| compound | case | theory | remark | transition-state energy referenced to the reactants at infinite separation [eV] | energy barrier with respect to the adsorbed state [eV] | transition-state destabilization by the inhibitor (positive if raised), inhibited minus uninhibited surface at their respective best sites [eV] | ΔE_rxn (separated reactants → adsorbed products) [eV] |
|---|---|---|---|---|---|---|---|
| amorphous SiO2 with 4.1 OH per nm² | reaction O-H* + RuO4 → O-RuO3(OH)* at a full inhibitor layer of methanesulfonic acid (bound by MeSO3H + OH* → CH3SO3* + H2O; 3.4 per nm²), 1.45 nm² cell | r2SCAN+rVV10 | not checked against measurements; one patch of a glass that a learned potential made; the slab has a lower form | 1.43 | 1.99 | 0.80 | 1.32 |